With r²SCAN+rVV10, we obtain for tantalum tetrachloride (C2/m, monoclinic) (300 K) a lattice thermal conductivity (a) of 0.76 W/(m K), a lattice thermal conductivity (b) of 8.6 W/(m K) and a lattice thermal conductivity (c) of 0.81 W/(m K).

With r2SCAN, we obtain for Pb3P4O13 (P-1) (at 300 K) a lattice thermal conductivity of 0.83 W/(m K), an isotopically pure lattice thermal conductivity of 0.83 W/(m K), a lattice thermal conductivity in 100 nm grains of 0.78 W/(m K), a lattice thermal diffusivity of 0.41 mm²/s, an isochoric heat capacity of 2.03 MJ/(m³ K) and a heat capacity weighted anharmonic linewidth percent of frequency of 5.7.

With r²SCAN+rVV10, we obtain for Ba3MnUS6 (R-3c) (at 600 K) a lattice thermal conductivity of 1.1 W/(m K), an isotopically pure lattice thermal conductivity of 1.1 W/(m K), a lattice thermal conductivity in 100 nm grains of 0.89 W/(m K), a lattice thermal diffusivity of 0.69 mm²/s, an isochoric heat capacity of 1.57 MJ/(m³ K) and a heat capacity weighted anharmonic linewidth percent of frequency of 6.2.

Calculations on denningite-type CuMnTe₄O₁₀ (300 K) with r²SCAN+U yield a lattice thermal conductivity (a) of 1.2 W/(m K), a lattice thermal conductivity (b) of 1.2 W/(m K) and a lattice thermal conductivity (c) of 2.2 W/(m K).

With r2SCAN, we obtain for GeSiS4 (I-4) (at 300 K) a lattice thermal conductivity of 9.4 W/(m K), an isotopically pure lattice thermal conductivity of 9.6 W/(m K), a lattice thermal conductivity in 100 nm grains of 5.6 W/(m K), a lattice thermal diffusivity of 6.2 mm²/s, an isochoric heat capacity of 1.51 MJ/(m³ K) and a heat capacity weighted anharmonic linewidth percent of frequency of 0.69.

With r²SCAN+rVV10, we obtain for Cr₃MoSe₈ (Pm, monoclinic) (300 K) (remark: metallic, and in good metals electrons carry most of the heat; the lattice part leaves out scattering by electrons, so may be too high) a lattice thermal conductivity of 22 W/(m K), an isotopically pure lattice thermal conductivity of 23 W/(m K), a lattice thermal conductivity in 100 nm grains of 11 W/(m K), a lattice thermal diffusivity of 12 mm²/s, an isochoric heat capacity of 1.89 MJ/(m³ K) and a heat capacity weighted anharmonic linewidth percent of frequency of 0.62.

With r2SCAN, we obtain for Sr₂BN₂Cl (Pnma, orthorhombic) (600 K) a lattice thermal conductivity of 1.2 W/(m K), an isotopically pure lattice thermal conductivity of 1.2 W/(m K), a lattice thermal conductivity in 100 nm grains of 1.1 W/(m K), a lattice thermal diffusivity of 0.62 mm²/s, an isochoric heat capacity of 1.88 MJ/(m³ K) and a heat capacity weighted anharmonic linewidth percent of frequency of 6.1.

Calculations on chalcopyrite GaAlAs2 (I-42d) (at 600 K) with r2SCAN yield a lattice thermal conductivity (a) of 18 W/(m K), a lattice thermal conductivity (b) of 18 W/(m K) and a lattice thermal conductivity (c) of 17 W/(m K).

With r2SCAN, we obtain for 2-manganese tetraphosphide (P-1, triclinic) (600 K) a lattice thermal conductivity (a) of 27 W/(m K), a lattice thermal conductivity (b) of 24 W/(m K) and a lattice thermal conductivity (c) of 24 W/(m K).

Calculations on Cs₂AlP₃O₁₀ (P2₁/c, monoclinic) (600 K) with r2SCAN yield a lattice thermal conductivity of 0.65 W/(m K), an isotopically pure lattice thermal conductivity of 0.65 W/(m K), a lattice thermal conductivity in 100 nm grains of 0.64 W/(m K), a lattice thermal diffusivity of 0.30 mm²/s, an isochoric heat capacity of 2.18 MJ/(m³ K) and a heat capacity weighted anharmonic linewidth percent of frequency of 7.6.

With r2SCAN, we obtain for CaScIrO6 (P-31c) (at 300 K) a lattice thermal conductivity (a) of 5.3 W/(m K), a lattice thermal conductivity (b) of 5.3 W/(m K) and a lattice thermal conductivity (c) of 3.0 W/(m K).

With r2SCAN, we obtain for MnCoGe (P3m1, trigonal) (600 K) (remark: metallic, and in good metals electrons carry most of the heat; by PBEsol, their part is 15 W/(m K) at 300 K; the lattice part leaves out scattering by electrons, so may be too high) a lattice thermal conductivity of 1.9 W/(m K), an isotopically pure lattice thermal conductivity of 1.9 W/(m K), a lattice thermal conductivity in 100 nm grains of 1.7 W/(m K), a lattice thermal diffusivity of 0.60 mm²/s, an isochoric heat capacity of 3.17 MJ/(m³ K) and a heat capacity weighted anharmonic linewidth percent of frequency of 7.3.

Calculations on ε-ferric oxide (600 K) with r²SCAN+U yield a lattice thermal conductivity (a) of 2.8 W/(m K), a lattice thermal conductivity (b) of 2.2 W/(m K) and a lattice thermal conductivity (c) of 1.9 W/(m K).

Calculations on Y₃ScO₆ (Cmc2₁, orthorhombic) (600 K) with r2SCAN yield a lattice thermal conductivity (a) of 2.4 W/(m K), a lattice thermal conductivity (b) of 2.3 W/(m K) and a lattice thermal conductivity (c) of 3.1 W/(m K).

Calculations on nalipoite (NaLi₂PO₄) (300 K) with r2SCAN yield a lattice thermal conductivity of 4.7 W/(m K), an isotopically pure lattice thermal conductivity of 4.7 W/(m K), a lattice thermal conductivity in 100 nm grains of 3.6 W/(m K), a lattice thermal diffusivity of 1.7 mm²/s, an isochoric heat capacity of 2.68 MJ/(m³ K) and a heat capacity weighted anharmonic linewidth percent of frequency of 2.5.

With r2SCAN, we obtain for clinopyroxene magnesium metagermanate (C2/c, monoclinic) (600 K) a lattice thermal conductivity of 6.2 W/(m K), an isotopically pure lattice thermal conductivity of 6.2 W/(m K), a lattice thermal conductivity in 100 nm grains of 4.6 W/(m K), a lattice thermal diffusivity of 1.8 mm²/s, an isochoric heat capacity of 3.45 MJ/(m³ K) and a heat capacity weighted anharmonic linewidth percent of frequency of 2.8.